We ran rev-vdW-DF2 on Al(Me-amd)(CH3) adsorbed on Ru(0001) (Me-amd: N,N'-dimethylacetamidinate) and found that its C-C bond length within the adsorbate is 1.52 Å.

When ruthenium aluminide in Pm-3m, no. 221 (tensile axis ∥ [110], all other σ_ij = 0) is calculated with DFT-r2SCAN (remark: run without spin, though a magnetic state lies lower at the highest stress; past the first instability in r2SCAN), the lowest phonon frequency (over a small supercell's wavevectors without the translations, negative if imaginary, at 17.5% tensile strain) is -1.48 THz, the lowest phonon frequency (over a small supercell's wavevectors without the translations, negative if imaginary, at 20% tensile strain) is -2.68 THz and the lowest phonon frequency (over a small supercell's wavevectors without the translations, negative if imaginary, at 22.5% tensile strain) is -3.45 THz.

We ran HSE06 on r2SCAN geometries on a Zn atom (bonded to 4 O; 3.92 Å from the defect) at an O vacancy holding one H (charge -1; as H on metal; the missing O was bonded to 1 In, 1 Ga and 1 Zn; nearest metals Zn at 2.0 Å, In at 2.1 Å, Ga at 2.2 Å, Ga at 2.6 Å and Ga at 2.9 Å) in a-InGaZnO4 (remark: such values missed their lab check; a learned potential made the glass; it may ionize in a larger cell; metals trap two of the electrons, and in HSE06 such forms are almost never as stable as charge +1) and found that its quadrupole coupling C_Q of ⁶⁷Zn is -21.3 MHz.

We ran DFT-r2SCAN on vanadium incorporated on the Ca sublattice in cubic calcium fluoride (remark: this charge state isn't settled) and found that its distance from the V atom to its nearest neighbour, F (charge -2) is 2.10 Å and its displacement of the V atom from the lattice site (charge -2) is 0.95 Å.

We ran one-shot HSE06 on r2SCAN+rVV10 orbitals and geometries on free-standing rs-MgO(100) (bulk space group Fm-3m, thickness of 8 cation layers) (2×2 supercell, 2 H2O adsorbed on each surface per 35 Å² cell) (remark: not checked against measurements; sensitive to the arrangement of H; the k-mesh can miss a band edge) and found that its ionisation energy (mean of both faces) is 6.46 eV, its electron affinity (mean of both faces) is 1.33 eV and its computed band gap (counting any surface states) is 5.13 eV.

We ran optB88-vdW//rev-vdW-DF2 on MoOF4 adsorbed on Mo(321) (remark: the same calculation in rev-vdW-DF2 missed its lab check; some starts fell apart, so it may be short-lived) and found that its adsorption energy (negative if bound) is -4.45 eV and its formation energy (against Mo(s), HF(g), H2O(g) and H2(g)) is -6.10 eV.

When Zr_i in silicon (total magnetic moment 2 μB for q = +2 and 3 μB for q = +1) is calculated with r2SCAN + one-dimensional multiphonon theory with HSE06 coupling (remark: the spin is unsure; other routes probably dominate; such values missed their lab check badly, and real capture can be far faster), the direct multiphonon capture cross-section at 300 K (hole capture at charge +1) is 6.1e-18 cm².

When an F atom (bonded to C; one of 2 alike) of intact adsorbed CF2 on amorphous Al2O3 with 7.2 OH per nm² (coverage 0.90 per nm²) is calculated with r2SCAN ΔSCF on r2SCAN+rVV10 geometries (remark: not checked against measurements; one small patch, and a learned potential made the glass; the surface is metastable, as it has a lower form; at best metastable, as a reacted form is lower; a bond of the surface opens), the core-level F 1s binding-energy shift (relative to F bonded to C in gaseous CF2) is -4.55 eV, the initial-state part of the F 1s shift (relative to F bonded to C in gaseous CF2) is -2.92 eV and the final-state (screening) part of the F 1s shift (relative to F bonded to C in gaseous CF2) is -1.63 eV.

We ran B3LYP-D4/C-PCM on the fifth transition state in the aqueous cleavage of the Hf-O bond of Hf(OH)3-OZr(OH)3 (a cluster model of doped or mixed HfO2) by H2O2 (keeping its O-O bond) (3 further explicit waters, etchant at 1 mol/L, a path on which the metal first binds the new group; at this point: Hf-O breaks) and found that its Hf-O distance (bond to the leaving group) is 2.919 Å and its magnitude of the imaginary frequency is 104 cm-1.

When the aqueous cleavage of the Si-N bond of Si(OH)3-NH2 (a cluster model of silicon nitride) by F⁻ with NH4⁺ (3 further explicit waters, etchant at 1 mol/L, its parts already together, associative path) is calculated with LC-ωPBE-D3(BJ)/SMD//B3LYP-D4 (remark: this method missed its lab check; ωB97M-V's Si-N barriers are far below those from measured etch rates), the Gibbs energy barrier at 25 °C (largest rise from the reactants or any minimum reached first) is 44.9 kJ/mol and the log10 of the Eyring rate per bond in s⁻¹ (25 °C, 1 mol/L of preassociated etchant) is 4.9.

We ran ωB97M-V//r2SCAN+rVV10 on the vacancy left by removing a top Al atom (originally bonded to 4 F and 2 O) and 3 F on amorphous AlOF (in a rebuilt form of the surface, 1.39 nm² cell) (remark: not checked against measurements; one site of one small amorphous model) and found that its change in energy once the other metal atoms can change sites is -0.67 eV.

We ran scalar-relativistic PBE0 on the lithium–aluminum neutral-atom pair in isolation (most stable electronic state found, E = 0 for the dissociated atoms) (remark: not checked against measurements) and found that its interaction energy (0.05 Å apart) is 8102.7 eV, its interaction energy (0.07 Å apart) is 5202.4 eV, its interaction energy (0.1 Å apart) is 3125.6 eV, its interaction energy (0.125 Å apart) is 2205.6 eV, its interaction energy (0.15 Å apart) is 1626.0 eV and its interaction energy (0.2 Å apart) is 972.0 eV.

We ran rev-vdW-DF2//r2SCAN+rVV10 on the ligand transfer F* + HCl → Cl* + HF, which hands Cl to a top Sc atom (originally bonded to 5 F) on ScF3(100) (5-fold-coordinated site) (1.62 nm² slab cell) (remark: r2SCAN+rVV10 missed its lab check on barriers; a barrierless path may exist; a higher saddle may lie on the way; a lower path may exist; the saddle covers only a later part of the step; the saddle covers only part of the step; the saddle may be that of another motion) and found that its reverse barrier (from the adsorbed products) is 0.26 eV.

When an O atom (bonded to 2 In and 1 Zn at 1.91 to 2.06 Å) in non-crystalline In–Ga–Zn oxide with [In]:[Ga]:[Zn] = 3:1:2 (pristine structure from quench run 6) is calculated with LAK on r2SCAN geometries (remark: such values missed their lab check; a learned potential made the glass), the quadrupole coupling C_Q of ¹⁷O is 4.74 MHz.

We ran LAK on r2SCAN geometries on an O atom (bonded to 4 In; 3.93 Å from the defect) at interstitial H (charge -1; as H on metal; nearest metals In at 1.9 Å, In at 2.0 Å, In at 2.8 Å, In at 2.8 Å and In at 3.3 Å) in amorphous In2O3 (remark: such values missed their lab check; a learned potential made the glass; usually not the lowest form at this charge; the sign means little, as η is near 1) and found that its quadrupole coupling C_Q of ¹⁷O is -1.30 MHz.

We ran r2SCAN+rVV10 with PBEsol's Born charges and ε∞ on a MgO/CaO superlattice (rock salt, (110) orientation) (3 and 1 cation planes in turn, stress-free, space group Pmmm, pseudocubic axes a ≤ b, single domain at 0 K and fixed strain) (remark: not checked against measurements; r2SCAN+rVV10 misses the rise in permittivity seen in real (Be,Mg)O films) and found that its lowest principal static permittivity is 12.7, its middle principal static permittivity is 17.1 and its highest principal static permittivity is 18.0.